Simulation summary

MoO2Cl2 adsorbed on a full inhibitor layer of iodoethane (bound by EtI + H* → C2H5* + HI; 4.5 per nm²) on amorphous Al₂O₃ with 7.2 OH/nm² (1.11 nm² of surface per supercell) was studied in transition-state theory on ωB97M-V//r2SCAN+rVV10 (remark: not checked against measurements; one patch of a glass that a learned potential made; the slab has a lower form; with estimated vibrations), where its Arrhenius activation energy of molecular desorption (400 °C) equals 1.06 eV, its log10 of the rate constant of molecular desorption in s⁻¹ (250 °C) equals 7.9, its log10 of the rate constant of molecular desorption in s⁻¹ (400 °C) equals 10.2 and its log10 of the rate constant of molecular desorption in s⁻¹ (550 °C) equals 11.6.

SiHCl3 adsorbed on dehydrated a-SiO₂ (1.4 free OH nm⁻², strained and exposed Si) (1.45 nm² of surface per supercell) was studied in transition-state theory on optB88-vdW//r2SCAN+rVV10 (remark: not checked against measurements; one patch of a glass that a learned potential made; the slab has a lower form), where its Arrhenius activation energy of molecular desorption (250 °C) equals 0.62 eV, its log10 of the rate constant of molecular desorption in s⁻¹ (150 °C) equals 8.5, its log10 of the rate constant of molecular desorption in s⁻¹ (250 °C) equals 10.0, its log10 of the rate constant of molecular desorption in s⁻¹ (350 °C) equals 10.9 and its log10 of the rate constant of molecular desorption in s⁻¹ (450 °C) equals 11.6.

Within transition-state theory on optB88-vdW//r2SCAN+rVV10, H2 adsorbed on a full inhibitor layer of (dimethylamino)trimethylsilane (bound by SiMe3(NMe2) + H* → SiC3H9* + C2H7N; 2.5 per nm²) on amorphous HfO₂ with 6.7 OH/nm² (1.19 nm² of surface per supercell) (remark: r2SCAN+rVV10 missed its lab check on layers' densities and losses; one patch of a glass that a learned potential made) is found to have a Arrhenius activation energy of molecular desorption (250 °C) of 0.07 eV, a log10 of the rate constant of molecular desorption in s⁻¹ (150 °C) of 12.5, a log10 of the rate constant of molecular desorption in s⁻¹ (250 °C) of 12.6, a log10 of the rate constant of molecular desorption in s⁻¹ (350 °C) of 12.7 and a log10 of the rate constant of molecular desorption in s⁻¹ (450 °C) of 12.8.

(cyclopentadienyl)tris(dimethylamido)hafnium adsorbed on a full inhibitor layer of butyl(dimethylamino)dimethylsilane (bound by SiMe2(nBu)(NMe2) → SiC8H20N* + ½ H2; 2.0 per nm²), less one molecule per cell, on bare tungsten(110) (1.48 nm² of surface per supercell) was studied in transition-state theory on optB88-vdW//r2SCAN+rVV10 (remark: not checked against measurements; it binds more strongly between the inhibitors; rates may be too high at low temperature; with estimated vibrations), where its Arrhenius activation energy of molecular desorption (250 °C) equals 1.06 eV, its log10 of the rate constant of molecular desorption in s⁻¹ (150 °C) equals 6.4, its log10 of the rate constant of molecular desorption in s⁻¹ (250 °C) equals 8.9 and its log10 of the rate constant of molecular desorption in s⁻¹ (350 °C) equals 10.5.

Within transition-state theory on r2SCAN+rVV10, tetrakis(ethylmethylamido)hafnium adsorbed on TiN (100), bare (1.16 nm² of surface per supercell) (remark: not checked against measurements; crowded by its periodic images) is found to have a Arrhenius activation energy of molecular desorption (250 °C) of 2.77 eV, a log10 of the prefactor of molecular desorption in s⁻¹ (250 °C) of 24.7, a log10 of the rate constant of molecular desorption in s⁻¹ (150 °C) of -8.4, a log10 of the rate constant of molecular desorption in s⁻¹ (250 °C) of -2.0, a log10 of the rate constant of molecular desorption in s⁻¹ (350 °C) of 2.3 and a log10 of the rate constant of molecular desorption in s⁻¹ (450 °C) of 5.3.

Within transition-state theory on rev-vdW-DF2//r2SCAN+rVV10, MoO2Cl2 adsorbed on a full inhibitor layer of 3-hexyne (bound by hexyne → C6H9* + ½ H2; 3.0 per nm²), less one molecule per cell, on bare Pt(111) (1.67 nm² cell) (remark: not checked against measurements; with estimated vibrations) is found to have a Arrhenius activation energy of molecular desorption (400 °C) of 1.04 eV, a log10 of the rate constant of molecular desorption in s⁻¹ (250 °C) of 7.3, a log10 of the rate constant of molecular desorption in s⁻¹ (400 °C) of 9.6 and a log10 of the rate constant of molecular desorption in s⁻¹ (550 °C) of 11.0.

H2 adsorbed on a full inhibitor layer of methanesulfonic acid (bound by MeSO3H → CH3SO3* + ½ H2; 5.7 per nm²) on bare ruthenium(0001) (1.57 nm² of surface per supercell) was studied in transition-state theory on optB88-vdW//r2SCAN+rVV10 (remark: r2SCAN+rVV10 missed its lab check on layers' densities and losses; the reference surface relaxed to a lower form), where its Arrhenius activation energy of molecular desorption (250 °C) equals 0.46 eV, its log10 of the rate constant of molecular desorption in s⁻¹ (150 °C) equals 9.3, its log10 of the rate constant of molecular desorption in s⁻¹ (250 °C) equals 10.4, its log10 of the rate constant of molecular desorption in s⁻¹ (350 °C) equals 11.1 and its log10 of the rate constant of molecular desorption in s⁻¹ (450 °C) equals 11.6.

Within transition-state theory on r2SCAN+rVV10, (cyclopentadienyl)tris(dimethylamido)hafnium adsorbed on a full inhibitor layer of benzotriazole (bound by benzotriazole + NH2* → C6H4N3* + NH3; 3.4 per nm²), less one molecule per cell, on a-Si₃N₄ surface bearing 4.3 NH₂ groups and 4.3 NH groups per nm² (1.16 nm² of surface per supercell) (remark: not checked against measurements; one patch of a glass that a learned potential made; the slab has a lower form; with estimated vibrations) is found to have a Arrhenius activation energy of molecular desorption (250 °C) of 0.88 eV, a log10 of the prefactor of molecular desorption in s⁻¹ (250 °C) of 19.1, a log10 of the rate constant of molecular desorption in s⁻¹ (150 °C) of 8.6, a log10 of the rate constant of molecular desorption in s⁻¹ (250 °C) of 10.6 and a log10 of the rate constant of molecular desorption in s⁻¹ (350 °C) of 12.0.

Within transition-state theory on optB88-vdW//r2SCAN+rVV10, tetrakis(dimethylamido)hafnium adsorbed on a full inhibitor layer of 3-hexyne (bound by hexyne → C6H9* + ½ H2; 2.7 per nm²), less one molecule per cell, on bare copper(111) (1.48 nm² of surface per supercell) (remark: not checked against measurements; with estimated vibrations) is found to have a Arrhenius activation energy of molecular desorption (250 °C) of 0.97 eV, a log10 of the rate constant of molecular desorption in s⁻¹ (150 °C) of 7.6, a log10 of the rate constant of molecular desorption in s⁻¹ (250 °C) of 9.8 and a log10 of the rate constant of molecular desorption in s⁻¹ (350 °C) of 11.3.

Within transition-state theory on HSE06-D3(BJ)//r2SCAN+rVV10, tricarbonyl(trimethylenemethane)ruthenium adsorbed on amorphous Ta₂O₅ with 4.7 OH/nm² (1.27 nm² of surface per supercell) (remark: not checked against measurements; one patch of a glass that a learned potential made; the slab has a lower form) is found to have a Arrhenius activation energy of molecular desorption (250 °C) of 1.01 eV, a log10 of the rate constant of molecular desorption in s⁻¹ (150 °C) of 5.5, a log10 of the rate constant of molecular desorption in s⁻¹ (250 °C) of 7.8, a log10 of the rate constant of molecular desorption in s⁻¹ (350 °C) of 9.3 and a log10 of the rate constant of molecular desorption in s⁻¹ (450 °C) of 10.4.

MoO2Cl2 adsorbed on amorphous MoO₃ with 4.1 OH/nm² (model of the native oxide on Mo) (1.46 nm² of surface per supercell) was studied in transition-state theory on rev-vdW-DF2//r2SCAN+rVV10 (remark: not checked against measurements; one patch of a glass that a learned potential made), where its Arrhenius activation energy of molecular desorption (250 °C) equals 0.65 eV, its log10 of the rate constant of molecular desorption in s⁻¹ (150 °C) equals 9.9, its log10 of the rate constant of molecular desorption in s⁻¹ (250 °C) equals 11.4, its log10 of the rate constant of molecular desorption in s⁻¹ (350 °C) equals 12.4 and its log10 of the rate constant of molecular desorption in s⁻¹ (450 °C) equals 13.0.

Within transition-state theory on r2SCAN+rVV10, tetrakis(dimethylamido)hafnium adsorbed on a full inhibitor layer of acetylacetone (enol) (bound by Hacac + OH* → C5H7O2* + H2O; 2.0 per nm²), less one molecule per cell, on amorphous TiO₂ with 4.1 OH/nm² (1.46 nm² of surface per supercell) (remark: not checked against measurements; one patch of a glass that a learned potential made; with estimated vibrations) is found to have a Arrhenius activation energy of molecular desorption (250 °C) of 1.70 eV, a log10 of the prefactor of molecular desorption in s⁻¹ (250 °C) of 23.9, a log10 of the rate constant of molecular desorption in s⁻¹ (150 °C) of 3.7, a log10 of the rate constant of molecular desorption in s⁻¹ (250 °C) of 7.6 and a log10 of the rate constant of molecular desorption in s⁻¹ (350 °C) of 10.2.

Within transition-state theory on rev-vdW-DF2//r2SCAN+rVV10, MoCl5 adsorbed on a full inhibitor layer of pinacolborane (bound by HBpin → BC6H12O2* + ½ H2; 2.6 per nm²), less one molecule per cell, on bare molybdenum(110) (1.54 nm² of surface per supercell) (remark: not checked against measurements; with estimated vibrations) is found to have a Arrhenius activation energy of molecular desorption (400 °C) of 6.15 eV, a log10 of the rate constant of molecular desorption in s⁻¹ (250 °C) of -41.3, a log10 of the rate constant of molecular desorption in s⁻¹ (400 °C) of -28.0 and a log10 of the rate constant of molecular desorption in s⁻¹ (550 °C) of -19.6.